Calculated properties

Task: estimate the r2SCAN meta-GGA result for Mg,O-codoped wurtzite AlN with 4.17% of the cation sites occupied by Mg and 4.17% of the anion sites by O (fully relaxed Al₄₆Mg₂N₄₆O₂ supercell, one special quasi-random structure) (remark: the same calculation in r2SCAN+rVV10 missed its lab check).
Answer: high-frequency dielectric constant perpendicular to the c axis 4.13 and ε∞ parallel to c 4.31

Q: What does ωB97M-V/SMD//B3LYP-D4 with 12 explicit outer waters and a learned potential's vibrations give for the aqueous conversion of [Ta(HPO4)(OH)4(H2O)]⁻ (octahedral, singlet, ligand bound by 1 phosphoryl O, protonated at phosphoryl O) to [Ta(H2PO4)(OH)5]⁻ (octahedral, singlet, ligand bound by 1 phosphoryl O, protonated at phosphoryl O ×2) (balanced by liquid water; ligand, in any protonation state: phosphate) (remark: not checked against measurements; unsure by about 10 kJ/mol)?
A: The standard Gibbs energy difference (products − reactants) at 25 °C is 1.0 kJ/mol.

Q: What does optB88-vdW//rev-vdW-DF2 give for the reaction Rh(cod)(Cp)* + O* → Rh(cyclo[CCHCHCHCH])(cod)* + OH* on Rh(211) (cod: 1,5-cyclooctadiene) (remark: the same calculation in rev-vdW-DF2 missed its lab check)?
A: The activation energy relative to the separately adsorbed reactants is 1.16 eV.

Task: estimate the transition-state theory on rev-vdW-DF2//r2SCAN+rVV10 result for Mo(CO)6 adsorbed on a full inhibitor layer of butanoic acid (bound by nPrCOOH → C4H7O* + O* + ½ H2; 3.9 per nm²), less one molecule per cell, on clean Mo(110) (1.54 nm² periodic slab, gas held at 10 Pa) (remark: not checked against measurements; it binds more strongly between the inhibitors; rates may be too high at low temperature; with estimated vibrations).
Answer: log10 of the equilibrium fractional coverage by the intact molecule at 250 °C, ignoring reactions -10.2

Q: What does transition-state theory on optB88-vdW//r2SCAN+rVV10 give for the reaction O-H* + RuO4 → O-RuO3(OH)* on low-cristobalite SiO₂(101) carrying 4.9 single (non-geminal) silanols per nm² (1.63 nm² periodic slab, gas held at 10 Pa) (remark: r2SCAN+rVV10 missed its lab check on sticking probabilities; the product can fall back, so it assumes a further step that takes 1 s)?
A: The base-10 logarithm of the per-site net rate in s⁻¹ at 150 °C, assuming no competing reactions is -19.0, the base-10 logarithm of the per-site net rate in s⁻¹ at 250 °C, assuming no competing reactions is -17.7, the base-10 logarithm of the per-site net rate in s⁻¹ at 350 °C, assuming no competing reactions is -16.8 and the base-10 logarithm of the per-site net rate in s⁻¹ at 450 °C, assuming no competing reactions is -16.2.

Q: What does ωB97M-V//r2SCAN+rVV10 give for F atom adsorbed on bare InP(110) (θ = 0.68 nm⁻²) (remark: the same calculation in r2SCAN+rVV10 missed its lab check)?
A: The adsorption energy E_ads (negative = exothermic) is -3.16 eV and the adsorption energy relative to ½ F₂ is -2.34 eV.

Q: What does r2SCAN meta-GGA give for chlorine incorporated in place of oxygen in an amorphous In-Ga-O network (In-to-Ga ratio of 2 to 1) (at an O site originally bonded to Ga at 1.85 Å, In at 2.17 Å, In at 2.18 Å, Ga at 2.23 Å, Fermi level at the conduction band minimum, against ½Cl2 and ½O2) (remark: a learned potential made the glass; not checked against measurements; one site in one model)?
A: The defect formation energy E^f[X^q] for q = +1 is 1.84 eV.

Q: What does r2SCAN+rVV10 give for B-substituted GaN in the layered hexagonal phase, kept flat, with B at 4.17% cation-site occupancy (fully relaxed Ga₄₆B₂N₄₈ supercell, one special quasi-random structure)?
A: The mean atomic charge of Ga from Bader analysis is 1.70 e, the mean atomic charge of B from Bader analysis is 2.26 e and the mean atomic charge of N from Bader analysis is -1.72 e.

Task: estimate the PBEsol on HSE06 geometries result for interstitial C (charge +2; 2.3 Å into the 4H-SiC from the interface at the C face (000-1) of 4H-SiC; nearest its centre are C at 0.0 Å, C at 1.3 Å and C at 1.3 Å) in a stack of SiO₂ on polar 4H-SiC surfaces (remark: atoms' shifts narrowly missed their lab check; one small model of the interface).
Answer: initial-state C 1s BE shift due to the defect for the atom with the lower of 2 distinct values 1.3 Å from its center 0.87 eV, defect-induced initial-state C 1s binding-energy shift for one atom 1.3 Å from the defect center (higher-valued of 2 site types at that distance) 2.75 eV, initial-state shift in the 2p binding energy of one silicon atom caused by the defect centered 2.2 Å away 1.92 eV, mean initial-state Si 2p core-electron binding energy shift (ΔCEBE) induced by the defect on 2 atoms lying 2.4 Å from its centre 1.42 eV, initial-state shift in the 2p binding energy of one silicon atom caused by the defect centered 2.6 Å away 1.47 eV and initial-state C 1s BE shift due to the defect for the atom with the lower of 2 distinct values 2.7 Å from its center 0.83 eV

Q: What does HSE06 on r2SCAN geometries give for an In atom (neighbours O at 2.05, 2.09, 2.16, 2.32 and 2.39 Å; nearest metal Zn at 2.77 Å; 2.05 Å from the defect) at an O vacancy (charge +1; the missing O was bonded to 3 In and 1 Zn; nearest metals Zn at 1.9 Å, In at 2.1 Å, In at 2.6 Å, In at 2.6 Å and In at 3.2 Å) in amorphous In-Ga-Zn oxide (In:Ga:Zn = 2:1:3) (remark: not checked against measurements; a learned potential made the glass; it may ionize in a larger cell; this method's Ga and In couplings were 30 to 70% too small in two measured radicals; the isotropic part lacks core polarization; this form is never the stable one in HSE06)?
A: The isotropic hyperfine constant A_iso of ¹¹⁵In is 1392 MHz, the ¹¹⁵In hyperfine coupling tensor principal component (smallest in magnitude) is 1307 MHz, the ¹¹⁵In A-tensor principal value (middle by absolute value) is 1313 MHz and the ¹¹⁵In hyperfine interaction along the principal axis of strongest coupling is 1555 MHz.

Task: estimate the r2SCAN+rVV10 result for TiI₄ on the Ru(0001) surface covered by one monolayer of H occupying fcc threefold hollows (adsorbed as the whole molecule, 0.99 per square nanometre) (remark: not checked against measurements).
Answer: adsorption energy E_ads (negative = exothermic) -0.72 eV

Task: estimate the HSE06 hybrid DFT result for Au at an interstitial site (Auᵢ) in monoclinic zirconia [P2₁/c] (remark: a further charge may be stable; a lower state may be missing; the carriers may be the host's own; a charge may not be stable; this method missed its lab check).
Answer: q_min (lowest stable charge state) -1 e

Task: estimate the rev-vdW-DF2 result for surface decomposition of CH₃NH₂* to CH₃NH* + H* on the Al termination of RuAl(100) (remark: this method missed its lab check; the program warned about an electronic state).
Answer: activation energy from the adsorbed reactant 0.99 eV

Task: estimate the r2SCAN meta-GGA result for intergranular diffusion of Zn along the Σ9 (221)[1-10] symmetric tilt boundary in fcc Al (remark: this method missed its lab check).
Answer: vacancy-mediated migration barrier of substitutional Zn on Al sites along [1-10], as an Zn–vacancy pair 0.39 eV, vacancy-mediated migration barrier of substitutional Zn on Al sites along [11-4], as an Zn–vacancy pair 0.50 eV, energy barrier for Zn interstitial or interstitialcy migration along [1-10] 0.47 eV and energy barrier for Zn interstitial or interstitialcy migration along [11-4] 1.01 eV

Q: What does PBE0-D3(BJ)//ωB97X-D3(BJ) give for the pre-reactive complex of the abstraction NbF₅ + H → NbF₄ + HF in the gas phase (spin multiplicity 2) (remark: not checked against measurements)?
A: The enthalpy minus the summed enthalpies of the isolated reactants, all at 298 K is -0.5 kJ/mol.

Q: What does RPBE//rev-vdW-DF2 give for Si₃H₈* → SiH₃SiH₂* + SiH₃* on hex. MoSi₂(10-11) (Si-term.) (remark: a lower path, on which other bonds change too, may exist; further bonds break past the saddle)?
A: The transition-state energy relative to the gas-phase reactant is 1.59 eV.